MgPaF6 (I4/m) by r²SCAN → electron DOS effective mass 18 m_0, electron effective density of states (Nc) at 300 K 1.9e+21 per cm³, E(next same-spin CB) − E(lowest CB) 0.00 eV, separation between the spin-up and spin-down conduction band minima 0.10 eV, m*_DOS,h 34 m_0, effective valence band density of states (300 K) 5e+21 per cm³
GdZnSn₂ (P4/nmm), 119Sn nuclear gamma resonance (NGR) spectrum by r²SCAN → mean isomer shift δ with respect to CaSnO₃ or SnO₂ 2.13 mm/s
WPd₁₄Cu (P4/mmm) by r²SCAN → ε2^inter(0.5 eV) 108, ε2^inter(0.75 eV) 87, ε2^inter(1 eV) 72, ε2^inter(1.25 eV) 59, ε2^inter(1.5 eV) 42, ε2^inter(2 eV) 24
Ba₂Cd₂As₃ (C2/m) by r2SCAN+rVV10 → number of 4p electrons per arsenic atom in filled states 4.6, As 4p-band center vs. VBM (occupied states) -2.23 eV
LaNiTeO₆ (C2) by r2SCAN+U → electron DOS effective mass 2.9 m_0, electron effective density of states (Nc) at 300 K 1.2e+20 per cm³, E(next same-spin CB) − E(lowest CB) 3.13 eV, separation between the spin-up and spin-down conduction band minima 1.62 eV, hole mass 5.2 m_0, m*_DOS,h 4.1 m_0
V₄Ni₅Rh₄ (I4/m) by r²SCAN → intraband plasma frequency 2.26 eV, RMS Fermi velocity 1.54 ×10⁵ m/s, product of electrical resistivity ρ and carrier mean free path λ 16.6 ×10⁻¹⁶ Ω m², smallest principal plasma frequency 2.08 eV, largest intraband plasma frequency 2.59 eV, ρλ product along the best axis 12.2 ×10⁻¹⁶ Ω m²
NbBrCl₃ (C2/m) by r2SCAN+rVV10 → incompressibility 18 GPa
YPt₂Al₃ (C2/m) by r²SCAN → maximum ρλ over the transport axes 26.1 ×10⁻¹⁶ Ω m²
Li₂VO(SO₄)₂ (I4cm) by r2SCAN+U → number of 3d electrons per vanadium atom in filled states 3.0, V 3d-band center vs. VBM (occupied states) -2.72 eV, number of 3p electrons per sulfur atom in filled states 1.2, S 3p-band center vs. VBM (occupied states) -7.15 eV, number of 2p electrons per oxygen atom in filled states 4.9, O 2p-band center vs. VBM (occupied states) -3.79 eV
Y2RhPd3Ga4 (P-4m2) by r²SCAN → number of 4s electrons per gallium atom in filled states 1.1, centre of gravity of the occupied Ga 4s states with respect to the Fermi energy -6.87 eV, number of 4p electrons per gallium atom in filled states 2.2, centre of gravity of the occupied Ga 4p states with respect to the Fermi energy -3.03 eV
triclinic Ag₂Mo₂O₇ by r²SCAN → average Bader volume per Ag atom 18.4 Å3, average Bader volume per Mo atom 9.2 Å3, average Bader volume per O atom 13.3 Å3
CuGeF₆ (P2₁/c) by r²SCAN → distance to the convex hull 11 meV atom⁻¹, cohesive energy (E_coh) 3.96 eV per atom, mass density 4.56 g/cm3